Sc4InN5 (space group Immm)
functional: DFT (PBEsol)
mh* (harmonic average over directions): 0.459 mₑ
arithmetic mean of the Voigt and Reuss shear moduli: 141.8 GPa
isotropic Young's modulus in the Voigt–Reuss–Hill (VRH) scheme: 346.0 GPa
Poisson's ratio from the Hill-averaged bulk and shear moduli: 0.220
longitudinal wave velocity of the polycrystalline aggregate: 8.650 km s⁻¹

tetragonal Na3SbS4 (space group P-421c)
functional: DFT (PBE)
mh* (harmonic average over directions): 1.058 mₑ
maximum zone-centre vibrational frequency of the computational cell: 377.6 1/cm

NbY3O7 (space group Cmcm)
functional: DFT (PBE)
mh* (harmonic average over directions): 1.749 mₑ

ZnMgK2F6 (space group Fm-3m)
functional: DFT (PBEsol)
remark: doubtful
mh* (harmonic average over directions): 4.772 mₑ

Cd4TeSe2S (space group P-42m)
functional: DFT (PBE)
mh* (harmonic average over directions): 0.151 mₑ
arithmetic mean of the Voigt and Reuss shear moduli: 14.80 GPa
isotropic Young's modulus in the Voigt–Reuss–Hill (VRH) scheme: 39.82 GPa
maximum zone-centre vibrational frequency of the computational cell: 230.6 1/cm
alloy formation enthalpy from the P-43m parent compounds Cd4Se3S and Cd4Te3S: 8.232 meV per atom
Poisson's ratio from the Hill-averaged bulk and shear moduli: 0.346

Al2InScO6 (space group R3)
functional: DFT (PBE)
remark: doubtful
mh* (harmonic average over directions): 2.301 mₑ

ScInN2 (space group Pmm2)
functional: DFT (PBEsol)
remark: doubtful
mh* (harmonic average over directions): 0.783 mₑ

AlInSeTe (space group Pm)
functional: DFT-LDA
mh* (harmonic average over directions): 0.188 mₑ

Ga2ScPO7 (space group Cm)
functional: DFT-LDA
remark: doubtful
mh* (harmonic average over directions): 5.046 mₑ

Cd2ZnMg9O12 (space group C2/m)
functional: vdW-DF
mh* (harmonic average over directions): 1.080 mₑ

WMoS4 (space group Cm), sheet, 2 layers
functional: PBE+D3(BJ)
mh* (harmonic average over directions): 0.935 mₑ

MoSSe, ultrathin sheet
functional: DFT (PBEsol)
mh* (harmonic average over directions): 0.614 mₑ

ordered Mg0.5Zn0.5Cl2 (space group Pc)
functional: DFT-LDA
mh* (harmonic average over directions): 1.165 mₑ

Ca3AsPO8 (space group R3m)
functional: DFT (PBEsol)
remark: doubtful
mh* (harmonic average over directions): 2.330 mₑ

ZrHfK4F12 (space group C2)
functional: DFT (PBE)
remark: doubtful
mh* (harmonic average over directions): 8.176 mₑ

In3AlGa2P4As2 (space group Cm)
functional: r2SCAN meta-GGA
mh* (harmonic average over directions): 0.193 mₑ
alloy formation enthalpy from the Cm parent compounds GaAl2P2As and GaIn2P2As: 7.116 meV per atom

Na4Sb4Se7S (space group R3m)
functional: PW91
remark: doubtful
mh* (harmonic average over directions): 0.626 mₑ

GaAlSc4Y2N8 (space group P1)
functional: r2SCAN meta-GGA
mh* (harmonic average over directions): 0.533 mₑ
alloy formation enthalpy from the Cm parent compounds YSc2AlN4 and YSc2GaN4: 0.618 meV per atom

Ga3AlIn2Sc2O12 (space group R3)
functional: revTPSS
mh* (harmonic average over directions): 4.535 mₑ

Zn3Be2S2Te3 (space group Cm)
functional: revPBE
mh* (harmonic average over directions): 0.289 mₑ

AlGaYN3 (space group Cc)
functional: r²SCAN+D3(BJ)-ATM
mh* (harmonic average over directions): 1.226 mₑ

GeSb2S2Te2 (space group R3m)
functional: rVV10
remark: doubtful
mh* (harmonic average over directions): 0.833 mₑ

Cd2TiSnO6 (space group R3)
functional: DFT (PBEsol)
mh* (harmonic average over directions): 1.245 mₑ
arithmetic mean of the Voigt and Reuss shear moduli: 47.06 GPa
isotropic Young's modulus in the Voigt–Reuss–Hill (VRH) scheme: 128.0 GPa
maximum zone-centre vibrational frequency of the computational cell: 636.3 1/cm
alloy formation enthalpy from the R-3 parent compounds CdTiO3 and CdSnO3: 26.93 meV per atom
Poisson's ratio from the Hill-averaged bulk and shear moduli: 0.360

K4ZnCd3O6 (space group P1)
functional: PBE+D3(BJ)
mh* (harmonic average over directions): 0.687 mₑ
alloy formation enthalpy from the P21/c parent compounds K2Cd2O3 and K2Zn2O3: 2.549 meV per atom

ZnMg2CdS2Se2 (space group Cmm2)
functional: DFT (PBEsol)
mh* (harmonic average over directions): 0.413 mₑ
arithmetic mean of the Voigt and Reuss shear moduli: 18.87 GPa
isotropic Young's modulus in the Voigt–Reuss–Hill (VRH) scheme: 51.06 GPa
maximum zone-centre vibrational frequency of the computational cell: 337.7 1/cm
alloy formation enthalpy from the Cmm2 parent compounds CdZn3S2Se2 and CdMg3S2Se2: 5.472 meV per atom
Poisson's ratio from the Hill-averaged bulk and shear moduli: 0.353

Hf5SiN8 (space group R-3m)
functional: DFT (PBEsol)
remark: doubtful
mh* (harmonic average over directions): 0.599 mₑ

Mn2AsPS6, ultrathin sheet
functional: DFT (PBEsol)
remark: doubtful: the gap is so narrow that the bands may be inverted
mh* (harmonic average over directions): 9.236 mₑ

MoSeTe, ultrathin sheet
functional: LDA (VWN)
mh* (harmonic average over directions): 0.821 mₑ

AlGa2B2P5 (space group R3m)
functional: AM05
mh* (harmonic average over directions): 0.304 mₑ

Li3PSe2S2 (space group Fmm2)
functional: DFT-LDA
mh* (harmonic average over directions): 0.953 mₑ
arithmetic mean of the Voigt and Reuss shear moduli: 10.96 GPa
isotropic Young's modulus in the Voigt–Reuss–Hill (VRH) scheme: 29.77 GPa
maximum zone-centre vibrational frequency of the computational cell: 519.6 1/cm
alloy formation enthalpy from the I-42m parent compounds Li3PS4 and Li3PSe4: 4.229 meV per atom
Poisson's ratio from the Hill-averaged bulk and shear moduli: 0.358

Hf2TiSnS8, sheet
functional: DFT (PBE)
mh* (harmonic average over directions): 0.350 mₑ

SnSSe (space group C2/m)
functional: PBE+D3(BJ)
mh* (harmonic average over directions): 0.713 mₑ